According to harmonic transition-state theory on rev-vdW-DF2, the reaction SiCl2CH3* → CH3* + SiCl2* on Si-terminated C49-TiSi2(021) (axes a < c < b) (remark: this method missed its lab check on barriers) has a log10(kf/s⁻¹) at 200 °C of -0.5, a log10(kf/s⁻¹) at 300 °C of 1.8, a log10(kf/s⁻¹) at 400 °C of 3.4 and a 300 °C reverse rate constant per site at unit coverages, log10(k/s⁻¹) of -0.2. At the harmonic transition-state theory on r2SCAN+rVV10//rev-vdW-DF2 level, cyclo[C(CHCH)CHCHCHCHCH]* → cyclo[C(CHCH)CCHCHCHCH]* + H* on Ru(10-15) (remark: the same calculation in rev-vdW-DF2 missed its lab check on barriers) shows a log10(kf/s⁻¹) at 200 °C of 7.1, a log10(kf/s⁻¹) at 300 °C of 8.2, a log10(kf/s⁻¹) at 400 °C of 9.0 and a 300 °C reverse rate constant per site at unit coverages, log10(k/s⁻¹) of 4.7. According to harmonic transition-state theory on r2SCAN+rVV10//rev-vdW-DF2, CHC* dissociation to C2* + H* at the (211) surface of rhodium (remark: the same calculation in rev-vdW-DF2 missed its lab check on barriers; the slab's lower magnetic state isn't used) has a log10(kf/s⁻¹) at 200 °C of 3.4, a log10(kf/s⁻¹) at 300 °C of 5.2, a log10(kf/s⁻¹) at 400 °C of 6.4 and a 300 °C reverse rate constant per site at unit coverages, log10(k/s⁻¹) of 6.6. According to harmonic transition-state theory on optB88-vdW//rev-vdW-DF2, the reaction Ir(EtCp)(cod)* + O* → Ir(EtCp)* + cyclo[CH(O)CH2CH2CHCHCH2CH2CH]* on Ir(111) (cod: 1,5-cyclooctadiene) (remark: the same calculation in rev-vdW-DF2 missed its lab check on barriers; the path may rise further; only an estimate, as no saddle converged) has a log10 of the forward rate constant in s⁻¹ at 200 °C, per site at unit coverages of 9.2, a log10 of the forward rate constant in s⁻¹ at 300 °C, per site at unit coverages of 9.6, a log10 of the forward rate constant in s⁻¹ at 400 °C, per site at unit coverages of 9.9 and a 300 °C reverse rate constant per site at unit coverages, log10(k/s⁻¹) of -5.9. According to harmonic transition-state theory on RPBE//rev-vdW-DF2, the reaction Co(Me-amd)* → Co* + Me-amd* on Al/Co-terminated CoAl(110) (Me-amd: N,N'-dimethylacetamidinate) (remark: may include the slab's own magnetism; the program warned about an electronic state) has a log10(kf/s⁻¹) at 200 °C of 11.5, a log10(kf/s⁻¹) at 300 °C of 11.8, a log10(kf/s⁻¹) at 400 °C of 12.0 and a 300 °C reverse rate constant per site at unit coverages, log10(k/s⁻¹) of 8.0. At the harmonic transition-state theory on rev-vdW-DF2 level, the reaction H2O* + O* → 2 OH* on N-terminated ε-TaN(10-11) (remark: this method missed its lab check on barriers) shows a log10 of the forward rate constant in s⁻¹ at 200 °C, per site at unit coverages of 9.3, a log10 of the forward rate constant in s⁻¹ at 300 °C, per site at unit coverages of 9.9, a log10 of the forward rate constant in s⁻¹ at 400 °C, per site at unit coverages of 10.2 and a 300 °C reverse rate constant per site at unit coverages, log10(k/s⁻¹) of 4.2. At the harmonic transition-state theory on rev-vdW-DF2 level, CH3C(CH2)O* dissociation to CH3C(CH)O* + H* at the (111) surface of copper (remark: this method missed its lab check on barriers) shows a log10(kf/s⁻¹) at 200 °C of 2.7, a log10(kf/s⁻¹) at 300 °C of 4.5, a log10(kf/s⁻¹) at 400 °C of 5.7 and a 300 °C reverse rate constant per site at unit coverages, log10(k/s⁻¹) of 6.7. According to harmonic transition-state theory on rev-vdW-DF2, the reaction MoCp(CO)2(NO)* → MoCp(CO)(NO)* + CO* on Mo(110) precovered with 11.4 O per nm² (1.75 nm² cell) (remark: this method missed its lab check on clean surfaces' barriers; the layer rearranges into a higher form than its reference, and a lower one may exist; the layer has a lower arrangement that the search missed; the barrier may be too high, as the path starts above the reactants' lowest state) has a log10(kf/s⁻¹) at 200 °C of 0.4, a log10(kf/s⁻¹) at 300 °C of 2.4, a log10(kf/s⁻¹) at 400 °C of 3.9 and a 300 °C reverse rate constant per site at unit coverages, log10(k/s⁻¹) of -3.8.